DFT results

With PBE0-D3(BJ), we obtain for gaseous AlMe2Cl(py) (py: pyridine) a dipole moment μ of 7.68 D, an E(HOMO) of -6.88 eV, a computed HOMO-LUMO separation of 4.66 eV, a ZPE of 431.5 kJ/mol, a standard entropy S° at 298 K of 461 J/(mol K) and a strongest IR band position (harmonic) of 692 1/cm.

Calculations on a single O2 molecule in an interstitial position in amorphous 1:5 Ga-Zn oxide (at a site beside a void where it rests at charge 0 as a triplet O2 molecule, with O bonded to Zn at 2.49 Å, and O bonded to no metal) with HISS (remark: a learned potential made the glass; not checked against measurements, and a related check on crystals missed; one site in one model) yield an effective electron correlation energy (U) of 0.06 eV.

Calculations on a fluorine substitutional on oxygen paired with a nitrogen-on-oxygen antisite defect in Si2N2O (Cmc21) (charge 0, Cs symmetry, local vibrational mode: the 2nd highest of 2, in a phonon gap) with RPBE at r²SCAN's lattice (remark: its lab check passed, but had no case like this; may lie within the host's longitudinal optical band) yield a vibrational frequency in the harmonic approximation of 795 1/cm.

With rev-vdW-DF2, we obtain for the reaction Zn(Me-amd)* → Zn* + Me-amd* on Cu(111) (Me-amd: N,N'-dimethylacetamidinate) (remark: this method puts whole depositions too far uphill) a ΔE of reaction with adsorbates at infinite separation of -0.01 eV.